First-principles data

We ran ωB97M-V//ωB97X-D3(BJ) on gaseous NiH(acac) (name: (acetylacetonato)hydridonickel) (remark: spin-contaminated) and found that its weight of C-centered 2p orbitals in the vertical-ionization hole orbital is 55 %, its weight of O-centered 2p orbitals in the vertical-ionization hole orbital is 34 %, its weight of H-centered 1s orbitals in the vertical-ionization hole orbital is 4 % and its rms radius of the hole orbital for vertical ionization is 1.9 angstrom.
When gaseous BMeF2 (name: difluoro(methyl)borane) is calculated with ωB97M-V//ωB97X-D3(BJ), the weight of C-centered 2p orbitals in the vertical-ionization hole orbital is 48 %, the weight of F-centered 2p orbitals in the vertical-ionization hole orbital is 32 %, the weight of H-centered 1s orbitals in the vertical-ionization hole orbital is 7 %, the weight of B-centered 2s orbitals in the vertical-ionization hole orbital is 5 % and the rms radius of the hole orbital for vertical ionization is 1.5 angstrom.
We ran ωB97M-V//ωB97X-D3(BJ) on gaseous AlMe3(thf) (name: trimethyl(tetrahydrofuran)aluminium) and found that its weight of C-centered 2p orbitals in the vertical-ionization hole orbital is 76 %, its weight of Al-centered 3p orbitals in the vertical-ionization hole orbital is 8 %, its weight of H-centered 1s orbitals in the vertical-ionization hole orbital is 6 %, its weight of C-centered 2s orbitals in the vertical-ionization hole orbital is 6 % and its rms radius of the hole orbital for vertical ionization is 2.0 angstrom.
When gaseous RhCp(CO)(PH3) (name: carbonyl(cyclopentadienyl)(phosphine)rhodium) is calculated with ωB97M-V//ωB97X-D3(BJ), the weight of C-centered 2p orbitals in the vertical-ionization hole orbital is 52 %, the weight of Rh-centered 4d orbitals in the vertical-ionization hole orbital is 35 %, the weight of O-centered 2p orbitals in the vertical-ionization hole orbital is 5 %, the weight of H-centered 1s orbitals in the vertical-ionization hole orbital is 4 % and the rms radius of the hole orbital for vertical ionization is 2.0 angstrom.
When gaseous In(C5Me5)Me (name: methyl(pentamethylcyclopentadienyl)indium) is calculated with ωB97M-V//ωB97X-D3(BJ), the weight of C-centered 2p orbitals in the vertical-ionization hole orbital is 42 %, the weight of In-centered 5s orbitals in the vertical-ionization hole orbital is 29 %, the weight of In-centered 5p orbitals in the vertical-ionization hole orbital is 18 % and the rms radius of the hole orbital for vertical ionization is 2.3 angstrom.
When gaseous AlEt2Cl (name: chlorodiethylaluminium) is calculated with ωB97M-V//ωB97X-D3(BJ), the weight of C-centered 2p orbitals in the vertical-ionization hole orbital is 70 %, the weight of H-centered 1s orbitals in the vertical-ionization hole orbital is 12 %, the weight of Al-centered 3p orbitals in the vertical-ionization hole orbital is 7 %, the weight of Cl-centered 3p orbitals in the vertical-ionization hole orbital is 5 % and the rms radius of the hole orbital for vertical ionization is 2.3 angstrom.
We ran ωB97M-V//ωB97X-D3(BJ) on gaseous Ni(MeCp)F (name: fluoro(methylcyclopentadienyl)nickel) (remark: spin-contaminated) and found that its weight of C-centered 2p orbitals in the vertical-ionization hole orbital is 83 %, its weight of Ni-centered 3d orbitals in the vertical-ionization hole orbital is 9 %, its weight of H-centered 1s orbitals in the vertical-ionization hole orbital is 4 % and its rms radius of the hole orbital for vertical ionization is 1.9 angstrom.
We ran ωB97M-V//ωB97X-D3(BJ) on gaseous SnCp(OH) (name: (cyclopentadienyl)(hydroxo)tin) and found that its weight of C-centered 2p orbitals in the vertical-ionization hole orbital is 88 %, its weight of Sn-centered 5p orbitals in the vertical-ionization hole orbital is 8 % and its rms radius of the hole orbital for vertical ionization is 1.8 angstrom.